Computed values

| formula | space group | theory | remark | result |
|---|---|---|---|---|
| NaMg2AlSe4 | I-42m | SOGGA | - | relative permittivity εr (electronic contribution, averaged over directions) 4.768; zero-frequency electronic refractive index (directional average) 2.183; linear birefringence (e-ray index minus o-ray index) 0.032 |
| Mg3BeC2 | Pn-3m, #224 | SG4 | doubtful | relative permittivity εr (electronic contribution, averaged over directions) 9.050; zero-frequency electronic refractive index (directional average) 3.008 |
| Zn3Si2GeP6 | C2, #5 | PBEsol | doubtful | relative permittivity εr (electronic contribution, averaged over directions) 11.57; zero-frequency electronic refractive index (directional average) 3.402 |
| Al2TeSe4 | I4/m, #87 | PBEsol | - | relative permittivity εr (electronic contribution, averaged over directions) 9.581; zero-frequency electronic refractive index (directional average) 3.095 |
| ScBiSb2S6 | Cm, #8 | EV93 | doubtful | relative permittivity εr (electronic contribution, averaged over directions) 11.49; zero-frequency electronic refractive index (directional average) 3.390 |
| Pb2Bi2AsPO10 | P1, #1 | PBEsol | - | relative permittivity εr (electronic contribution, averaged over directions) 4.594; zero-frequency electronic refractive index (directional average) 2.143 |
| Lu4SO7 | Cm, #8 | PBEsol | - | relative permittivity εr (electronic contribution, averaged over directions) 5.002; zero-frequency electronic refractive index (directional average) 2.236 |
| Au3TaSe4 | P-43m, #215 | EV93 | - | relative permittivity εr (electronic contribution, averaged over directions) 7.173; zero-frequency electronic refractive index (directional average) 2.678; linear birefringence (e-ray index minus o-ray index) 0.000 |
| CaPbMo2O8 | I-4, #82 | PBEsol | - | relative permittivity εr (electronic contribution, averaged over directions) 4.824; zero-frequency electronic refractive index (directional average) 2.196; linear birefringence (e-ray index minus o-ray index) -0.056 |
| CaZrAs2O8 | C2/m, #12 | PBEsol | - | relative permittivity εr (electronic contribution, averaged over directions) 3.482; zero-frequency electronic refractive index (directional average) 1.866 |
| Sc2GaF9 | P-3m1, #164 | PBEsol | - | relative permittivity εr (electronic contribution, averaged over directions) 2.221; zero-frequency electronic refractive index (directional average) 1.490; linear birefringence (e-ray index minus o-ray index) 0.001 |
| Be2Zn2TeS3 | Cm, #8 | PBEsol | doubtful | relative permittivity εr (electronic contribution, averaged over directions) 6.582; zero-frequency electronic refractive index (directional average) 2.566 |
| BaZn2O3 | Immm, #71 | GAM | - | relative permittivity εr (electronic contribution, averaged over directions) 4.524; zero-frequency electronic refractive index (directional average) 2.127 |
| Rb2InGaAs2O | Cm | PBEsol | doubtful | relative permittivity εr (electronic contribution, averaged over directions) 8.145; zero-frequency electronic refractive index (directional average) 2.854 |
| ordered Ba0.5Sr0.5S6 | C2, #5 | PBEsol | doubtful | relative permittivity εr (electronic contribution, averaged over directions) 7.161; zero-frequency electronic refractive index (directional average) 2.676 |
| SrCaY4O8 | Amm2 | PBEsol | - | relative permittivity εr (electronic contribution, averaged over directions) 4.205; zero-frequency electronic refractive index (directional average) 2.051 |
| SrCaWO5 | P1, #1 | PBEsol | - | relative permittivity εr (electronic contribution, averaged over directions) 3.610; zero-frequency electronic refractive index (directional average) 1.900 |
| K2Cd2SSe2 | C2/m, #12 | PBEsol | doubtful | relative permittivity εr (electronic contribution, averaged over directions) 5.366; zero-frequency electronic refractive index (directional average) 2.317 |
| YSc3Al4O12 | Pm, #6 | PBEsol | - | relative permittivity εr (electronic contribution, averaged over directions) 4.383; zero-frequency electronic refractive index (directional average) 2.094 |
| RbKCu2H4 | F-43m, #216 | PBEsol | - | relative permittivity εr (electronic contribution, averaged over directions) 5.582; zero-frequency electronic refractive index (directional average) 2.363; linear birefringence (e-ray index minus o-ray index) 0.000 |
| Ag4TaNb3O12 | Im-3m, #229 | PBEsol | - | relative permittivity εr (electronic contribution, averaged over directions) 7.576; zero-frequency electronic refractive index (directional average) 2.752; linear birefringence (e-ray index minus o-ray index) 0.000 |
| Ca2MgHg3O6 | C2/m, #12 | r²SCAN | - | relative permittivity εr (electronic contribution, averaged over directions) 4.188; zero-frequency electronic refractive index (directional average) 2.046 |
| Li3Al2GaO6 | Cm | PBEsol | - | relative permittivity εr (electronic contribution, averaged over directions) 3.317; zero-frequency electronic refractive index (directional average) 1.821 |
| CsRbScAgF6 | R3, #146 | PBEsol | - | relative permittivity εr (electronic contribution, averaged over directions) 2.594; zero-frequency electronic refractive index (directional average) 1.610; linear birefringence (e-ray index minus o-ray index) 0.000 |